transition-state theory on HSE06-D3(BJ)//r2SCAN+rVV10 run on dried amorphous SiO2, with strained, exposed Si and 1.4 free OH per nm², reaction Mo(CO)6 → MoC6O6* (in which the surface's Si-O bond parts), 1.45 nm² cell, gas at 10 Pa (remark: r2SCAN+rVV10 missed its lab check on sticking probabilities; one patch of a glass that a learned potential made; the product can fall back, so it assumes a further step that takes 1 s; the slab has a lower form; with estimated vibrations) finished: log10 of net reaction events per site per second at 150 °C, disregarding competing reactions = -9.9, log10 of net reaction events per site per second at 250 °C, disregarding competing reactions = -9.0, log10 of net reaction events per site per second at 350 °C, disregarding competing reactions = -9.6, log10 of net reaction events per site per second at 450 °C, disregarding competing reactions = -10.0